When an O atom (bonded to 1 In, 1 Ga and 1 Zn; 3.69 Å from the defect) at interstitial H (charge -1; as a hydroxyl; nearest metals Ga at 2.5 Å, Ga at 2.6 Å, Zn at 2.6 Å, In at 2.7 Å and Ga at 2.8 Å) in amorphous InGaZnO4 cooled from the melt at 270 K/ps is calculated with LAK on r2SCAN geometries (remark: such values missed their lab check; a learned potential made the glass; it may ionize in a larger cell; metals trap two of the electrons, and in HSE06 such forms are almost never as stable as charge +1; includes a lasting rearrangement of the glass), the quadrupole coupling C_Q of ¹⁷O is -4.02 MHz.